Computed values

| crystal | case | functional | remark | result |
|---|---|---|---|---|
| a-SiOCN containing 11 at.% H (Si40O40N18C10H14 cell) | reaction Si-C + NH3 → Si-NH2 + H-C of one molecule with one Si-C bond, for one representative 1.84 Å Si–C bond, attacked Si coordinated by 1 O and 3 C, leaving C by 2 H and 2 Si, at 105°, 109° and 114° to the breaking bond | r²SCAN on r²SCAN+rVV10 geometries | the same calculation in r2SCAN+rVV10 missed its lab check on reaction energies; the glass is a bond-switching model | E(product) − E(empty glass) − E(free molecule) 0.74 eV |
| reaction MoF* → Mo* + F* on Mo/Si-terminated tetragonal MoSi2(110) | - | rev-vdW-DF2 | this method puts whole depositions too far uphill | ΔE of reaction with adsorbates at infinite separation 0.80 eV |
| *CH3C(O)NCH → *CH3C(O)NC + *H over Cu(111) | - | optB88-vdW//rev-vdW-DF2 | not checked against measurements | ΔE of reaction with adsorbates at infinite separation 0.07 eV |
| a-Al2O3 with a surface OH coverage of 7.2 per nm² | reaction GeH4 → GeH3* + H*, surface cell area 1.11 nm² | r²SCAN+rVV10 | not checked against measurements; one patch of a glass that a learned potential made; the slab has a lower form | energy of the adsorbed products relative to the separated reactants 0.80 eV |
| bare Mo(110) | reaction Ru(C6H6)(chd) → Ru(C6H6)* + chd* (Ru(C6H6)(chd) = (benzene)(1,3-cyclohexadiene)ruthenium), 1.12 nm² cell | rev-vdW-DF2//r²SCAN+rVV10 | not checked against measurements | energy of the adsorbed products relative to the separated reactants -4.65 eV |
| dried amorphous SiO2, with strained, exposed Si and 1.4 free OH per nm² | reaction Ge2H6 → GeH2(GeH3)* + H* (opening one of the surface's Si-O bonds), 1.45 nm² cell | ωB97M-V//r²SCAN+rVV10 | not checked against measurements; one patch of a glass that a learned potential made; the slab has a lower form | energy of the adsorbed products relative to the separated reactants -1.11 eV |
| amorphous SiC:H dielectric whose H atomic fraction is 42% (represented by Si40C44H60) | reaction Si-CH3 + HCl → Si-Cl + CH4 of one molecule with one Si-CH3 bond, lowest value found among bonds of this type | r²SCAN on r²SCAN+rVV10 geometries | the same calculation in r2SCAN+rVV10 missed its lab check on reaction energies; the glass is a bond-switching model | ΔE_rxn (vs. free molecule + empty glass, by-product removed to the gas phase, negative = favourable) -1.37 eV |
| reaction Ru(C2H5)Cp(CO)2* + O* → Ru(C2H5)Cp(CO)* + CO2* on Ru(10-15) | - | optB88-vdW//rev-vdW-DF2 | this method puts whole depositions too far uphill | ΔE of reaction with adsorbates at infinite separation -0.64 eV |
| the reaction CCCCC* → CCCC* + C* on Ir(211) | - | optB88-vdW//rev-vdW-DF2 | not checked against measurements | ΔE of reaction with adsorbates at infinite separation -0.05 eV |
| (2×1) Si(100) with F on every dimer atom, one each | etch step (*Ge)SiF3 + F(g) → *Ge• + SiF4(g) (F• breaking the last Si-Ge back bond, from the Si side; once the site has reacted with 2 F2; Ge in place of two of the site's Si neighbours), 1.18 nm² supercell | r²SCAN+rVV10 | not checked against measurements; other bonds change too | reaction energy at infinite separation of both reactants and products -4.33 eV; energy change from the separated reactants to the products as adsorbed, desorption not included -4.85 eV; reaction energy of the product desorption step 0.52 eV |
| *CH3N(CH)CH2CN(CH3)CH3 → *CH3N(CH)CH2CN(CH2)CH3 + *H over Co(0001) | - | rev-vdW-DF2 | not checked against measurements | ΔE of reaction with adsorbates at infinite separation -0.01 eV |
| *Ni(NO) → *Ni + *NO on NiSi(111), Ni/Si-terminated | - | rev-vdW-DF2 | this method puts whole depositions too far uphill | ΔE of reaction with adsorbates at infinite separation -0.72 eV |
| Ta(NH)I2* → Ta(HI)NI* on the N-terminated ε-TaN(10-11) surface | - | r²SCAN+rVV10//rev-vdW-DF2 | this method puts whole depositions too far uphill | ΔE of reaction with adsorbates at infinite separation 2.14 eV |
| bare TiN(100) | reaction MoCl5 → MoCl4* + Cl* (dissociative adsorption), 1.16 nm² cell | rev-vdW-DF2//r²SCAN+rVV10 | not checked against measurements | E_rxn (product vs. separated reactants) -5.97 eV |
| (001)-(2×1) surface of Si with a Ge surface layer one atom thick, clean away from the reaction site | reaction C(CH3)3* → H* + CH2C(CH3)2(g) (β-hydride elimination; the group's β H atom goes to a surface Ge atom that is two bonds from its site) at the two atoms of one dimer (Ge-C(CH3)3 and Ge-H), 2.36 nm² supercell | rev-vdW-DF2//r²SCAN+rVV10 | not checked against measurements; a state with two lone dangling bonds may have a lower, spin-polarized form; its electronic state is in doubt | reaction energy including product desorption 1.94 eV; E_des (product) 1.09 eV |
| CH3C(O)NCH2* + O* → CH3C(O)NCH* + OH* step on the (111) surface of Ni | - | optB88-vdW//rev-vdW-DF2 | not checked against measurements | ΔE of reaction with adsorbates at infinite separation 0.34 eV |
| reaction HCl* + O* → OH* + Cl* on Si-terminated MnP-type RhSi(011) (axes b < a < c) | - | optB88-vdW//rev-vdW-DF2 | not checked against measurements | ΔE of reaction with adsorbates at infinite separation -2.37 eV |
| the reaction Al(CH3)3F* + TiF3* → Al(CH3)2F* + Ti(CH3)F3* on Al-terminated γ-TiAl(110) | - | r²SCAN+rVV10//rev-vdW-DF2 | this method puts whole depositions too far uphill; the energy of spin polarization is rev-vdW-DF2's; the slab's lower magnetic state isn't used | ΔE of reaction with adsorbates at infinite separation -1.29 eV |
| decomposition of adsorbed Mo(HI)N to adsorbed MoN and HI over the Mo/N-terminated (001) surface of β-Mo2N | - | r²SCAN+rVV10//rev-vdW-DF2 | this method puts whole depositions too far uphill | ΔE of reaction with adsorbates at infinite separation 0.31 eV |
| SiHBr3(ads) → SiBr3(ads) + H(ads) on Si-terminated TaSi2(10-12) | - | optB88-vdW//rev-vdW-DF2 | not checked against measurements | ΔE of reaction with adsorbates at infinite separation -0.85 eV |
| amorphous Si3N4 with 4.3 NH2 and 4.3 NH per nm² | reaction N-H* + Ru(C6H6)(chd) → N-Ru(C6H6)(chd·H)* (Ru(C6H6)(chd) = (benzene)(1,3-cyclohexadiene)ruthenium) at a full inhibitor layer of acetylacetone (enol) (bound by Hacac + NH2* → C5H7O2* + NH3; 3.4 per nm²), less one molecule per cell,, 1.16 nm² cell | r²SCAN+rVV10 | not checked against measurements; a spectator ligand has slipped on or left its metal; its edge-sharing tetrahedra may be unusually reactive; one patch of a glass that a learned potential made; the slab has a lower form | energy of the adsorbed products relative to the separated reactants 1.24 eV |
| HfAl2O5 glass | reaction Al-O + H2O → Al-OH + H-O of one molecule with one Al-O bond, at one 1.71 Å bond of the attacked AlO4 unit, selected for low transition-state energy, the leaving O bound to 2 Al and 1 Hf at 123° and 128° from the bond | r²SCAN on r²SCAN+rVV10 geometries | the same calculation in r2SCAN+rVV10 missed its lab check on reaction energies; a learned potential made the glass; other bonds change too; the search is unsure in glasses with a metal; the attacked bond doesn't fully break | E(product) − E(empty glass) − E(free molecule) 0.23 eV |
| W (110), bare | reaction Si(nBu)(OH)3 → C4H11O3Si* + H* (by O-H scission; Si(nBu)(OH)3 = butyltrihydroxysilane), surface cell area 1.13 nm² | r²SCAN+rVV10 | not checked against measurements | reaction energy from the separated reactants to the adsorbed products, with the surface annealed -3.48 eV |
| otherwise H-covered 4H-SiC(000-1) with bilayer steps | reaction Cl* + H* → HCl(g) (recombinative desorption) at an atom of a step's edge and the lower terrace's nearest (Si-Cl and C-H), 2.62 nm² cell | r²SCAN+rVV10 | not checked against measurements | reaction energy including product desorption 4.59 eV; surface reaction energy excluding product desorption 4.12 eV; E_des (product) 0.47 eV |